Calculated properties

Phosphorus substituting for selenium (P_Se) (site 1 of 4) in GaIn3Se4 (P3m1) (1 in 16) was studied in PBE+D3(BJ) (remark: doubtful: the moment doesn't fit the electron count, so bands are partly filled on this k-mesh), where its net magnetic moment of the simulation cell (spin only) equals 0.556 μ_B and its largest single-site spin moment (m_max) equals 0.055 μ_B.

Within DFT-r2SCAN, a neutral Al vacancy (site 3 of 3) in GaAlP2 (Cm) (36-atom cell, from the pure elements) is found to have an E_form of 5.4 eV.

Within DFT-PBE, the MoN4Zr3 (11-20) surface (P-6m2) (6.2 Å film) is found to have an electron work function of 3.6 eV.

Within DFT-r2SCAN, an atomically thin sheet of scacchite (manganese chloride) (R-3m) (3 layers) (remark: not the ground state) is found to have an ionization potential (IP) of 6.8 eV.

Cd4HgTe5 (R3m) was studied in MACE-MPA-0 (machine-learned potential), where its volume equals 37 A^3/atom.

Within PBE+D3(BJ), cubic perovskite rubidium zinc fluoride (Pm-3m) is found to have a computed width of the largest electronic gap close to E_F of 4.253 eV and a computed energy of the lowest unoccupied state relative to the highest occupied state of 4.253 eV.

An atomically thin sheet of CdMoO6Te (P-421m) (2 layers) was studied in SCAN, where its CBM depth below vacuum equals 4.9 eV.

Within r2SCAN+D4, boron substituting for nitrogen (B_N) in strontium subnitride (Sr2N) (R-3m) (25% B) is found to have a density of states within about 0.4 eV of the Fermi energy of 0.633 states/eV per atom.

the NaCl-type magnesium selenide (110) surface (11.7 Å film) was studied in vdW-DF, where its ionization potential (IP) equals 5.0 eV.

The (0001) surface of beta-Si3N4 (P63/m) (4.4 Å film) was studied in PBEsol+D3, where its computed band gap equals 1.1 eV. When bulk Si3N4 (amorphous) is measured, the band gap is 5.0 eV (298 K).

the Ge2Si2TiW (100) surface (C2) (4.2 Å film) was studied in DFT-r2SCAN, where its electron work function equals 4.7 eV.

Within DFT-PBE, the neutral hydrogen interstitial (H_i) in platinum (Pt) (27-atom cell) (remark: doubtful) is found to have a density of states within about 0.4 eV of the Fermi energy of 1.471 states/eV per atom.

the AlAsGaSb (11-20) surface (P3m1) (8.3 Å film) was studied in HSE06@PBE, where its computed direct gap E_g,dir equals 1.915 eV.

Within DFT-r2SCAN, a neutral tin-on-molybdenum antisite defect (Sn_Mo) in Mo6S8Sn (R-3) (30-atom cell, from the pure elements) (remark: doubtful: it includes the strain energy of another functional's geometry) is found to have an E_form of 2.9 eV.

Within HSE06@PBE, an atomically thin sheet of molybdenum(VI) oxide-II (2 layers) is found to have a computed band gap of 3.3 eV. As measured, MoO3 (Pnma) has a band gap of 3.1 eV (n-type).

Mo3S8Sn (P-6m2) was studied in GFN1-xTB (tight binding) (remark: doubtful: it relaxed to a cell whose proportions differ from the given one's by over 8%), where its density of states within about 0.4 eV of the Fermi energy equals 0.042 states/eV per atom.

A neutral P-on-Zn antisite in ZnSnP2 (P-4m2) (32-atom cell, from the pure elements) was studied in SevenNet-l3i5 (machine-learned potential), where its E_form equals 1.5 eV.

A (100)-oriented surface of güggenite (Cu2MgO3) (6.1 Å film) was studied in DFT-PBE, where its density of states within about 0.2 eV of the Fermi energy equals 0.501 states/eV per atom, its spin polarization near E_F equals 71.91 % and its largest single-site spin moment (m_max) equals 0.385 μ_B.

Within PBE+D3(BJ), an atomically thin sheet of HfSSe (P-3m1) (3 layers) is found to have a mean nearest-neighbour distance of 2.580 Å, a thickness between the outermost atoms of 14.88 Å and an average layer spacing d_avg of 5.882 Å.

Within DFT-PBE, a (001)-oriented surface of hafnium diselenide (HfSe2) (P21/c) (6.6 Å film) is found to have a surface energy of 0.2 J m-2.

Within MACE-MPA-0 (machine-learned potential), an atomically thin sheet of O3Pb4S is found to have a formation energy of -0.9 eV per atom.

Tellurium substituting for iodine (Te_I) in bismuth selenoiodide (BiSeI) (Pnma) (1 in 8) was studied in rev-vdW-DF2, where its substitution energy E_sub equals 1.8 eV.

Within HSE06@PBE, the hexagonal zinc(II) selenide (10-10) surface (3.5 Å film) is found to have a computed direct gap E_g,dir of 3.300 eV. Experimentally, bulk ZnSe (wurtzite, P63mc) has a band gap of 2.8 eV (300 K, direct).

the fluorite-type cobalt disilicide (111) surface (Fm-3m) (9.2 Å film) was studied in DFT-PBEsol, where its surface energy equals 1.8 J m-2.

A neutral Ta vacancy (6-fold site) in TaN (P-62m) (36-atom cell) was studied in DFT-PBE, where its mean outward relaxation of the nearest neighbours around the defect equals 0.064 Å and its largest host-atom relaxation distance equals 0.108 Å.

Within DFT-PBEsol, Cr3S4 (C2/m) (remark: not the ground state) is found to have a density of states within about 0.2 eV of the Fermi energy of 0.576 states/eV per atom, a spin polarization near E_F of 1.95 % and a largest single-site spin moment (m_max) of 2.126 μ_B. Experiment gives it an ordered moment of 2.3 μB (monoclinic, for Cr, neutron diffraction).

Within PBE+D3(BJ), tin substituting for bismuth (Sn_Bi) in BiNaTe2 (R-3m) (1 in 7) (remark: doubtful: the moment doesn't fit the electron count, so bands are partly filled on this k-mesh) is found to have a net magnetic moment of the simulation cell (spin only) of 0.750 μ_B and a largest single-site spin moment (m_max) of 0.102 μ_B.

the HfO4W (010) surface (Pmmm) (17.1 Å film) was studied in WC, where its density of states within about 0.2 eV of the Fermi energy equals 0.636 states/eV per atom.

A (100)-oriented slab of zirconium dioxide (ZrO2) (about 9 Å thick, with Ti for the outermost Zr) was studied in GLLB-SC, where its computed band gap equals 3.4 eV.

Within DFT-PBEsol, Ga3AlN3As (P3m1) is found to have a lattice constant a of 3.329 Å and a c of 22.67 Å.

Si3C2Ge (I-4m2) was studied in MACE-MPA-0 (machine-learned potential), where its Voigt–Reuss–Hill shear modulus equals 65.55 GPa, its Young's modulus (Voigt–Reuss–Hill average) equals 170.7 GPa, its elastic stiffness constant C11 equals 243.8 GPa, its elastic stiffness constant C12 equals 69.61 GPa, its elastic stiffness constant C13 equals 111.0 GPa and its elastic stiffness constant C33 equals 226.1 GPa.

Within PBE0@PBE, a sheet of AlCl3 (C2/m) (1 layer) is found to have a CBM depth below vacuum of 1.5 eV.